DFT results

* BaVS<sub>2</sub>H (P4/mmm, No. 123): DFT (PBEsol) total magnetic moment per atom 0.00 μB per atom
* HfRh (Pmma): hybrid DFT (HSE06) electronic density of states near the Fermi level (within about 0.4 eV) 0.515 states/eV per atom